Calculated properties

We ran r²SCAN on the Co₂Rh (001) surface in Cmcm and found that its electron work function is 4.87 eV.

When a neutral O vacancy in La2NiIrO6 in P21/c (O-rich) is calculated with r2SCAN+U, the formation energy E_f is 3.97 eV.